{"formula": "YWN2", "sg": "Pnma", "xc": "DFT-r2SCAN", "real part of the dielectric function at 633 nm": 9.1, "absorptive part ε2 of the complex permittivity for 633 nm light": 8.9}
{"formula": "TmRh₃C", "sg": "Pm3̄m", "xc": "DFT-r2SCAN", "real part of the dielectric function at 633 nm": 16, "absorptive part ε2 of the complex permittivity for 633 nm light": 21}